| Compound | Symmetry | System | Theory | Remark | b(¹⁸³W) (hyperfine tensor with A∥ = a + 2b) [MHz] |
|---|---|---|---|---|---|
| InGaZnO4 | #10 | zinc-tungsten pair (ZnGa–WIn), Ga and Zn ordered in rows, charge +1, spin 1/2, on the In site with 6 O at a mean 2.19 Å, about C1 symmetry, nucleus: W with 6 O at 1.87 to 2.07 Å, part of the defect and with the most spin | DFT-HSE06 | transition-metal guests' couplings missed their lab check; the orbital term is left out, and may be large; the isotropic part lacks core polarization; in a test radical the isotropic part was over 25% off the all-electron value | -34.3 |
| ordered Hf0.5Zr0.5O2 | #7 | tungsten-aluminum pair (WHf–AlZr), polar orthorhombic phase, Hf and Zr in alternate (001) planes, charge 0, spin 1/2, about C1 symmetry, nucleus: W with 7 O at 1.91 to 2.25 Å, part of the defect and with the most spin | r²SCAN on HSE06 geometries | transition-metal guests' couplings missed their lab check; the orbital term is left out, and may be large; the isotropic part lacks core polarization; in a test radical the isotropic part was over 25% off the all-electron value | -30.3 |
| monoclinic HfO2 | P21/c | W on Hf's site next to a vacancy of O, charge -2, spin 1, on the O site with 3 Hf at a mean 2.08 Å, about C1 symmetry, nucleus: W with 4 O at 2.06 to 2.18 Å and 2 Hf at 2.75 to 2.77 Å, part of the defect and with the most spin | PBEsol on HSE06 geometries | transition-metal guests' couplings missed their lab check; the ground state is unsure; the orbital term is left out, and may be large; the isotropic part lacks core polarization | 12.7 |